Computed values

* clean TiSi2(001) with the C54 structure, tricarbonyl(trimethylenemethane)ruthenium adsorbed on a full inhibitor layer of butylphosphonic acid (bound by BuPO3H2 → PC4H10O3* + H*; 3.8 per nm²), less one molecule per cell,, 1.57 nm² cell, gas at 10 Pa: transition-state theory on r2SCAN+rVV10 (remark: not checked against measurements; the slab has a lower form; with estimated vibrations) lg θ_eq for molecular adsorption at 250 °C, with no reactions considered -7.9
* clean Mo(110), Cl atom (bonded to Al) of intact adsorbed AlCl3, coverage 0.89 per nm²: RPBE ΔSCF on r2SCAN+rVV10 geometries (remark: its lab check passed, but had no case like this; at best metastable, as a reacted form is lower; a charge-transfer final state, so the main line may lie higher) Cl 2p3/2 core-level binding energy (CLBE, Fermi-level reference, aligned to one measured peak) 198.69 eV
* monoclinic Hf0.5Zr0.5O2, space group P21/c, doped with cobalt (9.38% of cation sites) and containing 4.69% compensating oxygen vacancies, stress-free, one quasi-random Zr15Hf14Co3O61 cell: DFT (LDA) (remark: the gap is narrow, which makes responses unsure) average clamped static dielectric constant 17.9, minimum principal static dielectric constant (clamped, constant strain) 15.8, intermediate principal clamped static permittivity ε^S 18.6, largest principal static relative permittivity ε^S 19.3
* CCH2CHC* + O* → CCHCHC* + OH* step on the (111) surface of Ir: optB88-vdW//rev-vdW-DF2 (remark: the same calculation in rev-vdW-DF2 missed its lab check) E_act vs. separately adsorbed reactants 1.52 eV
* process InHCl2(g) + e⁻ → InCl2(g) + H⁺(g) + 2e⁻: PBE0-D3(BJ)//ωB97X-D3(BJ) (remark: not checked against measurements) 0 K thermochemical threshold energy 16.35 eV
* the aqueous conversion of [WF5(H2O)] (octahedral, doublet) to [WF5(H2O)2] (pentagonal bipyramidal, doublet), balanced by liquid water: r2SCAN-D4/SMD//B3LYP-D4 with no outer waters (remark: not checked against measurements) standard Gibbs energy change (ΔG°, 25 °C) 19.4 kJ/mol
* amorphous MoO3 with an OH density of 4.1 nm⁻², as a model of native Mo oxide, reaction [C2H5O]* + MoCl5 → Cl* + [C2H5O]MoCl4 at a full inhibitor layer of ethanol (bound by EtOH + OH* → C2H5O* + H2O; 3.4 per nm²), less one molecule per cell,, 1.46 nm² cell: r2SCAN+rVV10 (remark: one patch of a glass that a learned potential made) shorter reacting Mo–O bond distance at the saddle point 2.06 angstrom, longer reacting Mo-O distance at the transition state 2.09 angstrom, shorter reacting Cl–Mo bond distance at the saddle point 2.36 angstrom, longer reacting Cl-Mo distance at the transition state 3.13 angstrom
* substrate-free HfO2 film with a thickness of 8 cation layers, cut parallel to the (011) plane of the polar Pca21 crystal, polar axis c, with 1 × (O replaced by 2 Cl) on each face per 37 Å² cell: PBEsol on r2SCAN+rVV10 geometries (remark: not checked against measurements) total energy of the corresponding bulk phase relative to the bulk m-phase (P21/c) 60.0 meV per cation
* HfO2:La (Pca2₁, 6.25% cation-site substitution, 1.56% of O sites vacant for charge balance), (111) film at +2% biaxial strain, one quasi-random Hf30La2O63 cell: DFT-r2SCAN (remark: not checked against measurements) unit-cell parameter a 5.328 angstrom, lattice parameter b 5.102 angstrom, unit-cell dimension along the c axis 5.137 angstrom
* beta-Si3N4, Au_Si defect, net spin 0 μB at charge -1 and 1 μB at charge -2, in a metastable form at charge -1: HSE06 + one-dimensional multiphonon theory (remark: a lower electronic state was found; from an extrapolated curve; other routes probably dominate; such values missed their lab check badly, and real capture can be far faster) σ_p (direct multiphonon, 300 K, q = -2) 7e-20 cm², σ_p (direct multiphonon, 150 K, q = -2) 4.8e-20 cm², σ_p (direct multiphonon, 450 K, q = -2) 1.5e-19 cm², C_p (300 K, direct multiphonon capture, defect charge q = -2 before capture) 8.1e-13 cm³/s, activation energy of the hole capture cross section near 300 K for charge state -2 0.03 eV
* SiH2(NHtBu)2 adsorbed on Ge(100)-(2×1), with one H on each dimer atom, coverage 0.39 per nm², intact: rev-vdW-DF2//r2SCAN+rVV10 (remark: not checked against measurements) E_slab+ads − E_slab − E_ads,free -0.49 eV
* Pca21-phase ZrO2 with silicon on 3.12% of its cation sites and charge-uncompensated vacancies on 1.56% of its O sites, stress-free, one quasi-random Zr31SiO63 cell, uniform polarization reversal through the tetragonal structure: DFT-r2SCAN (remark: the same calculation in r2SCAN+rVV10 missed its lab check; real films switch at far lower fields) intrinsic coercive field from the maximum slope of the switching path, forward 5.9 MV/cm, homogeneous-switching coercive field from the path's steepest slope, backward 5.4 MV/cm
* CH3NC(CH2)NCH2* + O* → CH3NC(CH2)NCH* + OH* step on the (10-11) surface of Ru: r2SCAN+rVV10//rev-vdW-DF2 (remark: not checked against measurements) ΔE_rxn (species adsorbed separately) 0.17 eV
* substrate-free ZrO2 film with a thickness of 8 cation layers, cut parallel to the (011) plane of the polar Pca21 crystal, polar axis c, with 2 × (F⁻ added on the positive face and O replaced by F on the negative face) per 38 Å² cell: r2SCAN+rVV10 (remark: not checked against measurements; it may have no barrier to the lower form; only metastable; the k-mesh can miss a band edge) ionization potential E_vac − E_VBM at the positively polarized surface 6.29 eV, ionisation energy at the polarisation's negative face 5.98 eV, E_vac − E_CBM at the positive polar face 2.40 eV, electron affinity (negative polarization face) 2.09 eV, calculated E_g (counting any surface states) 3.89 eV
* the gas-phase ion-pair formation e⁻ + SbMe3 → SbMe2⁺ + CH3⁻ + e⁻: B2GP-PLYP-D3(BJ)//ωB97X-D3(BJ) (remark: not checked against measurements) 0 K thermochemical threshold energy 9.96 eV
* outward diffusion of F at the Al/Ni-terminated NiAl(110) surface, 1.4 F atoms/nm², from its most stable site 2.15 to 4.3 Å deep to that up to 2.15 Å deep: r2SCAN+rVV10 on rescaled rev-vdW-DF2 geometries (remark: not checked against measurements) overall ΔE‡ (no ZPE correction) 0.25 eV
* Ru2Si (Pnma), Cl on Ru's site, the 4c Ru site whose nearest neighbor is Si at 2.44 Å: LAK + defect scattering theory (remark: not checked against measurements) average residual resistivity per at.% over crystal directions, dilute limit 67.8 μΩ cm per at.%
* adlayer of atomic Si on Ni-terminated δ-Ni2Si(100) (axes b < a < c), 1.05 nm² cell: rev-vdW-DF2 (remark: not checked against measurements; the surface itself rearranges; at best metastable in rev-vdW-DF2) E_form per adsorbate (mean, 21.0 nm⁻², reference states SiH4(g), H2(g)) -0.16 eV
* monoclinic Ga2O3, Mg_Ga defect, charge -1, on the Ga site with 6 O at 1.94 to 2.07 Å: DFT-r2SCAN (remark: such values missed their lab check) O 1s core-electron binding energy shift ΔCEBE referenced to defect-free bulk (initial-state model, mean of 3 atoms at a distance of 2.0 Å from the defect centre) -1.02 eV, average initial-state O 1s core-level shift (CLS, binding-energy scale) from pristine bulk for 2 atoms in the shell 2.1 Å from the defect center, lower in value of the shell's 2 environments -0.80 eV, initial-state O 1s core-level shift (CLS, binding-energy scale) from pristine bulk for one atom in the shell 2.1 Å from the defect center, higher in value of the shell's 2 site classes -0.77 eV
* gas-phase reaction BiCl2(SH) → BiCl2 + SH: a collision-limit estimate on ωB97M(2)//PBE0-D3(BJ) (remark: not checked against measurements) upper bound on log10(k∞/s⁻¹) at 200 °C -7.5, upper bound on log10(k∞/s⁻¹) at 300 °C -3.2, upper bound on log10(k∞/s⁻¹) at 400 °C -0.1
* the reactant complex of the gas-phase silylation TaBr5 + Si2H6 → Ta(SiH3)Br4 + SiH3Br, singlet: ωB97X-D3(BJ) molar entropy at 298 K and 1 bar referenced to the isolated reactants -149.3 J/(mol K), r(Ta–H) for the extra bond linking the two reactants 2.07 angstrom, Mayer bond order of the extra tantalum–hydrogen bond connecting the two reactant fragments 0.24, Hirshfeld partial charge summed over the first reactant's atoms -0.04 e
* bare RuAl(110), C atom (bonded to O and 2 C, and to Ru of the surface; one of 2 alike) of intact adsorbed hexafluoroacetylacetone (enol), coverage 1.00 per nm²: PBEsol ΔSCF on r2SCAN+rVV10 geometries (remark: not checked against measurements) core-level C 1s binding-energy shift (relative to C bonded to O and 2 C in gaseous Hhfac, 1.31, 1.36 and 1.52 Å from its heavy neighbours, after adding the adsorbate-free surface's work function) -3.57 eV
* the reaction AlHBr2* → AlBr2* + H* on Al-terminated γ-TiAl(110): optB88-vdW//rev-vdW-DF2 (remark: the same calculation in rev-vdW-DF2 missed its lab check) forward activation barrier from the adsorbed reactant 0.18 eV, transition-state energy relative to the gas-phase reactant -1.89 eV
* F-43m GaAs host with carbon incorporated at 3.7% of the gallium lattice positions (8.1×10²⁰ cm⁻³), periodic array of neutral dopants, at the undoped r2SCAN lattice, no spin-orbit coupling: HSE06 on r2SCAN geometries (remark: not checked against measurements; its carriers are neither clearly free nor bound) energy of the L valley above the CBM (undoped) 0.405 eV